DFT results

The reaction O-H* + RuCp2 → O-Ru(C5H5)* + CpH (first ligand exchange) on hydroxylated α-cristobalite SiO2(101) with 4.9 single silanols per nm² (surface cell area 1.63 nm²) was studied in RPBE//r2SCAN+rVV10 (remark: r2SCAN+rVV10 missed its lab check on barriers), where its activation barrier (from the adsorbed state) equals 1.87 eV, its transition-state energy (relative to the separated reactants) equals 2.07 eV, its reverse barrier (from the adsorbed products) equals 0.50 eV and its overall barrier (largest rise from any state to a later one, desorption included) equals 2.17 eV. Within ωB97M-V//PBE0-D3(BJ), gaseous PdCl2(PMe3)2 is found to have a ground-state spin multiplicity of 1. the reaction Ir(acac)(CO)2* → Ir(acac)(CO)* + CO* on Ir(211) (acac: acetylacetonate) was studied in r2SCAN+rVV10//rev-vdW-DF2 (remark: this method puts whole depositions too far uphill), where its reaction energy (each species adsorbed separately) equals -0.63 eV. Within RPBE//rev-vdW-DF2, the reaction Mo(cyclo[CCHCHCHCHCH])* → Mo* + cyclo[CCHCHCHCHCH]* on Si-terminated hexagonal MoSi2(10-11) (remark: this method puts whole depositions too far uphill) is found to have a reaction energy (each species adsorbed separately) of 0.99 eV. Within RPBE//r2SCAN+rVV10, the reaction H2 → H* + H* on clean TiC (100) facet (1.21 nm² surface unit cell) (remark: not checked against measurements) is found to have a reaction energy (from the separated reactants to the adsorbed products, with the surface annealed) of -0.56 eV. the gas-phase conversion of Al(N(CH3)2)3 to Al(N(CH3)2)2(SiH3) by SiH4 with elimination of HN(CH3)2 was studied in PBE0-D3(BJ)//ωB97X-D3(BJ) (remark: not checked against measurements), where its reaction enthalpy at 298 K equals 60.4 kJ/mol. Within HSE06 hybrid DFT, interstitial Cl in zinc-blende GaSb (F-43m) is found to have a distance from the Cl atom to its nearest neighbour, Ga (charge +1) of 2.29 Å and a distance from the Cl atom to its nearest neighbour, Ga (charge -1) of 2.59 Å. Dissolved Ru in VN (P-6m2) (rich limits set by the pure elements or spontaneous vacancies, ignoring other compounds) was studied in r2SCAN meta-GGA (remark: this method missed its lab check; this route is in doubt), where its equilibrium activation energy of diffusion by N vacancies, from its most stable site (V-rich) equals 6.79 eV and its equilibrium activation energy of diffusion by N vacancies, from its most stable site (N-rich) equals 14.92 eV. An O atom (bonded to 3 Ga; 2.50 Å from the defect) at interstitial H (charge -1; as H on metal; nearest metals Zn at 1.6 Å, Zn at 1.9 Å, Ga at 2.2 Å, Ga at 3.0 Å and Ga at 3.1 Å) in amorphous gallium-zinc oxide (1:1 Ga:Zn) was studied in HSE06 on r2SCAN geometries (remark: such values missed their lab check; a learned potential made the glass; usually not the lowest form at this charge), where its quadrupole coupling C_Q of ¹⁷O equals 6.71 MHz. An O atom (bonded to 1 In and 3 Zn; 3.23 Å from the defect) at an O vacancy (charge 0; the missing O was bonded to 2 In and 2 Zn; nearest metals In at 1.7 Å, Zn at 2.2 Å, In at 2.4 Å, Zn at 2.6 Å and Zn at 3.3 Å) in amorphous indium-zinc oxide (2:1 In:Zn) was studied in HSE06 on r2SCAN geometries (remark: such values missed their lab check; a learned potential made the glass), where its quadrupole coupling C_Q of ¹⁷O equals -1.72 MHz. Within DFT (PBEsol), the α-PbO2 form of TiO2 co-doped on the Ti sublattice with 4 Mg and 8 Ta per 12 formula units (lowest in energy of the arrangements tried, cell shape and volume relaxed) (remark: the same calculation in r2SCAN+rVV10 missed its lab check; these methods wrongly put other TiO2 phases below rutile; the α-PbO2-type cell's phonons weren't tested) is found to have an energy relative to the rutile phase of 31.4 meV per formula unit. As on Mo's site in 2H-MoTe2 (P63/mmc) (with the pure elements as reservoirs) was studied in rev-vdW-DF2 with HSE06 band edges (remark: not checked against measurements), where its formation energy with Fermi level in mid gap equals 2.80 eV and its most stable charge with Fermi level in mid gap equals -1 e.